First-principles data

| Compound | Symmetry | Case | Method | Remark | Result |
|---|---|---|---|---|---|
| C₆H₆BrN | P2₁/m | at a pressure of 6 GPa | LDA | - | calculated smallest direct gap 3.354 eV |
| wolframite InTaO₄ | P2/c | - | r²SCAN | - | hole mass (harmonic mean over directions) 2.002 m_e; median energy of the optical transitions 8.316 eV |
| LaIn₂BiSe₄ | P2/m | (010) biaxial strain, ε_∥ = +2.4%, ε_⊥ = 0 | r²SCAN | - | calculated band gap 0.47 eV |
| CuAgSe₃ | C2 | - | MS0 | - | density of states within about 0.2 eV of the Fermi level 0.467 states/eV per atom |
| PbSnTe2 | C2/m | - | HSE06 | doubtful: it includes the strain energy of another functional's geometry | energy relative to the C2/m order -0.310 meV/atom |
| Pd₃IrGe₄ | C2/m | - | r²SCAN | - | density 10.12 g/cm³; mean distance to the nearest neighbour 2.525 Å; lattice constant a 12.61 Å; lattice constant b 3.804 Å; lattice constant c 5.551 Å; β of the conventional cell 98.70 ° |
| MgZrNi | P-62m | - | SevenNet-l3i5 (machine-learned potential) | doubtful: it relaxed to a cell whose proportions differ from the given one's by over 8% | volume 17.3 Å³/atom |
| In₄AsSb₃ | Fmm2 | - | MACE-MPA-0 (machine-learned potential) | - | energy relative to the Pmm2 order -1.117 meV/atom |
| HfSn₂PtS₈ | P3m1 | +2.4% (0001) biaxial strain | rev-vdW-DF2 | - | median energy of the optical transitions 3.741 eV; energy relative to the unstrained cell 12.08 meV/atom; mean in-plane stress, positive in tension 3.653 GPa |
| Na2Li4Ac2BiSb3 | Cm | - | HSE06 | - | density 5.846 g/cm³; mean distance to the nearest neighbour 2.974 Å; lattice constant a 17.74 Å; lattice constant b 4.805 Å; lattice constant c 8.315 Å; β of the conventional cell 117.9 ° |
| Hf4AuCu2Ga | R-3m | - | vdW-DF | - | density of states within about 0.2 eV of the Fermi level 0.939 states/eV per atom |
| HfIr₅Cd₄ | P4/mmm | - | PET-OMat-S (machine-learned potential) | - | bulk modulus 166 GPa |